DFT results

With r2SCAN (on a learned potential's structures, which DFT didn't relax again where its forces were small, with any size correction from that potential's own relaxations), we obtain for olivine lithium manganese phosphate (ion: Li, by: vacancy, directions: 1) a migration barrier for Li by vacancies of 0.35 eV. Calculations on triphylite (lithium iron phosphate) (ion: Li, by: vacancy, directions: 1) with r2SCAN (on a learned potential's structures, which DFT didn't relax again where its forces were small, with any size correction from that potential's own relaxations) yield a migration barrier for Li by vacancies of 0.33 eV.